Calculations on 1T-HfS2 [P-3m1] (+2.4% biaxial strain in the (0001) plane) with LDA yield an energy relative to the unstrained cell of 12.14 meV/atom and a mean in-plane stress, positive in tension of 3.899 GPa.
Calculations on marcasite-type cobalt diantimonide ((010) plane strained biaxially by -1%) with MACE-MPA-0 (machine-learned potential) yield an energy relative to the unstrained cell of 2.369 meV/atom and a mean in-plane stress, positive in tension of -1.850 GPa.
With PBEsol, we obtain for ZrP2 (zirconium diphosphide) [#62] (ε_[010] = -1.5%, uniaxial) an energy relative to the unstrained cell of 2.243 meV/atom and a uniaxial stress, positive in tension of -2.999 GPa.
With r2SCAN, we obtain for KRb3Ni2O4 [#38] ((001) plane strained biaxially by -2.4%) (remark: doubtful: it includes the strain energy of another functional's geometry) an energy relative to the unstrained cell of -3.089 meV/atom.
Calculations on CuPt-ordered GaAlAs2 [#160] (ε_[0001] = +1.2%, uniaxial) with GFN1-xTB (tight binding) yield an energy relative to the unstrained cell of 0.964 meV/atom and a uniaxial stress, positive in tension of 1.117 GPa.
With PET-OMAD-S+D3(BJ) (machine-learned potential), we obtain for clinocervantite (antimony tetroxide) (ε_[100] = -1.5%, uniaxial) an energy relative to the unstrained cell of 2.013 meV/atom and a uniaxial stress, positive in tension of -3.483 GPa.
Calculations on FePt4Co3 [#115] ((001) plane strained biaxially by -0.75%) with EAM (force field) yield an energy relative to the unstrained cell of 0.724 meV/atom and a mean in-plane stress, positive in tension of -1.220 GPa.
With LDA, we obtain for Na3LiS4 [#156] (biaxially strained by +2% in the (0001) plane, cell otherwise fixed) an energy relative to the unstrained cell of 3.715 meV/atom and a mean in-plane stress, positive in tension of 1.739 GPa.
With MACE-MPA-0 (machine-learned potential), we obtain for HfTiNb2N4 [P2/m] (-0.75% biaxial strain in the (001) plane) an energy relative to the unstrained cell of 1.309 meV/atom and a mean in-plane stress, positive in tension of -2.656 GPa.
Calculations on LiNa2CuSe2 [#187] (biaxially strained by +1% in the (0001) plane, cell otherwise fixed) with PW91 yield an energy relative to the unstrained cell of 1.599 meV/atom and a mean in-plane stress, positive in tension of 1.190 GPa.
With GFN1-xTB (tight binding), we obtain for WMo3S6Se2 [#156] (biaxially strained by +4.5% in the (0001) plane, cell otherwise fixed) (remark: doubtful: it relaxed to a cell whose proportions differ from the given one's by over 8%) an energy relative to the unstrained cell of 40.78 meV/atom and a mean in-plane stress, positive in tension of 7.402 GPa.
With MACE-MPA-0 (machine-learned potential), we obtain for L12 PtAu3 (ε_[111] = -1%, uniaxial) an energy relative to the unstrained cell of 0.664 meV/atom and a uniaxial stress, positive in tension of -1.214 GPa.
With PET-OMAD-S+D3(BJ) (machine-learned potential), we obtain for CdMg4S4Te [#160] ((0001) plane strained biaxially by -1%) an energy relative to the unstrained cell of 1.240 meV/atom and a mean in-plane stress, positive in tension of -0.835 GPa.
With SevenNet-l3i5 (machine-learned potential), we obtain for Ag6SnSb [#25] ((001) plane strained biaxially by +2%) an energy relative to the unstrained cell of 2.100 meV/atom and a mean in-plane stress, positive in tension of 0.839 GPa.
Calculations on CuCo2AlO4 [#12] (biaxially strained by +2% in the (001) plane, cell otherwise fixed) with PET-OMat-S (machine-learned potential) yield an energy relative to the unstrained cell of 11.18 meV/atom and a mean in-plane stress, positive in tension of 8.363 GPa.
With r2SCAN, we obtain for In2O3 (indium oxide) [#148] (strained +1.8% in shear between [0001] and [11-20]) an energy relative to the unstrained cell of 0.688 meV/atom and a shear stress of 0.911 GPa.
Calculations on Mg2InAl3O8 [#8] ((100) plane strained biaxially by -1.6%) with PET-OMAD-S+D3(BJ) (machine-learned potential) yield an energy relative to the unstrained cell of 5.836 meV/atom and a mean in-plane stress, positive in tension of -5.888 GPa.
Calculations on HfZrCl8 [#3] (biaxially strained by +2% in the (100) plane, cell otherwise fixed) with PBE+D3(BJ) yield an energy relative to the unstrained cell of 0.260 meV/atom and a mean in-plane stress, positive in tension of 0.416 GPa.
With PET-OMAD-S (machine-learned potential), we obtain for InGaZnO4 [R3m] (+0.8% biaxial strain in the (0001) plane) an energy relative to the unstrained cell of 1.220 meV/atom and a mean in-plane stress, positive in tension of 2.051 GPa.
With MACE-MPA-0+D3(BJ) (machine-learned potential), we obtain for ScInYN3 [#164] ((0001) plane strained biaxially by -0.75%) an energy relative to the unstrained cell of 1.827 meV/atom and a mean in-plane stress, positive in tension of -3.071 GPa.
Calculations on Sr2HfNbO6 [#123] (ε_[110] = +2.25%, uniaxial) with PET-OMAD-S (machine-learned potential) yield an energy relative to the unstrained cell of 6.190 meV/atom and a uniaxial stress, positive in tension of 6.403 GPa.
Calculations on B2AsSb [P-4m2] (+1% biaxial strain in the (001) plane) with r2SCAN yield an energy relative to the unstrained cell of 2.478 meV/atom and a mean in-plane stress, positive in tension of 2.503 GPa.
Calculations on TiTaMo [#74] (strained +1.8% in shear between [100] and [001]) with PET-OMat-S (machine-learned potential) yield an energy relative to the unstrained cell of 0.931 meV/atom and a shear stress of 0.998 GPa.
With PBEsol, we obtain for an isolated sheet of GeSe (germanium selenide) (uniaxial strain εxx = +1.2%, x ∥ shortest lattice vector) an energy relative to the unstrained cell of 0.668 meV/atom and a uniaxial stress, positive in tension of 0.524 N/m.